DFT results

Formula & Case & Functional & Remark & ¹⁷O quadrupolar coupling constant C_Q [MHz] \\
\hline
a-InGaZnO4 & O atom (bonded to 2 In and 1 Ga; 2.94 Å from the defect) at an O vacancy holding one H (charge -1; as H on metal; the missing O was bonded to 2 In and 1 Ga; nearest metals Ga at 2.1 Å, Ga at 2.3 Å, In at 2.6 Å, In at 2.8 Å and In at 3.5 Å) & LAK on r²SCAN geometries & such values missed their lab check; a learned potential made the glass; it may ionize in a larger cell; metals trap two of the electrons, and in HSE06 such forms are almost never as stable as charge +1 & 4.54 \\